Task: estimate the r2SCAN ΔSCF on r2SCAN+rVV10 geometries result for a V atom (in Cl2OV; bonded to O and 2 Cl, and to 3 O of the surface) of the adsorbed product of the step O-H* + VOCl3 → O-VOCl2* + HCl on hydroxyl-covered (0001) face of alpha-Al$_{2}$O$_{3}$ bearing 15.3 bridged OH groups per square nanometre (adsorbed at a surface density of 0.73 × 10¹⁴ per cm²) (remark: not checked against measurements; the product may have lower forms; less sure for a transition metal in a compound).
Answer: initial-state contribution to the V 2p3/2 core-level shift relative to V bonded to O and 3 Cl in gaseous VOCl$_{3}$ -1.74 eV

Q: What does r2SCAN ΔSCF on r2SCAN+rVV10 geometries give for a V atom (in Cl2OV; bonded to O and 2 Cl, and to Si of the surface) of the adsorbed product of the step Si-H* + VOCl3 → Si-VOCl2* + HCl on silicon (100) surface in the 2×1 reconstruction with one hydrogen atom bonded to each dimer atom (adsorbed at a surface density of 0.85 × 10¹⁴ per cm²) (remark: not checked against measurements; the product may have lower forms; less sure for a transition metal in a compound)?
A: The initial-state contribution to the V 2p3/2 core-level shift relative to V bonded to O and 3 Cl in gaseous VOCl$_{3}$ is -1.47 eV.